A 2D sheet of Sn3TeSe5 was studied in PBE (remark: doubtful: the cell and its end members may not have kept one structure), where its energy of mixing from SnTe2 and SnSe2 as such sheets equals 6.118 meV/atom.